When Ti$_{4}$Ni$_{7}$Ge$_{6}$ (Im$\bar{3}$m) is calculated with vdW-DF3-opt1, the density of states N(E) averaged over approximately E$_{F}$ ± 0.4 eV is 0.895 states/eV per atom.
We ran PBEsol on a neutral H-site vacancy (V$_{H}$) in KSrRhH$_{6}$ (F$\bar{4}$3m) (36 atoms/cell) and found that its theoretical largest energy gap near the Fermi level is 1.392 eV and its theoretical energy separation between the highest filled and lowest empty states is 0.496 eV.
We ran PET-OMat-S (machine-learned potential) on substitutional Cu on the vanadium site (Cu$_{V}$) in D022 VPt$_{3}$ (on 1 of 8 sublattice sites) and found that its substitutional energy is 1.3 eV.
We ran r2SCAN+D3(BJ) on substitutional Sr on the Y site (Sr$_{Y}$) in Ba$_{2}$YB$_{2}$O$_{6}$Cl (P2$_{1}$/m) (on 1 of 4 sublattice sites) (remark: doubtful: it includes the strain energy of another functional's geometry) and found that its substitutional energy is 4.6 eV.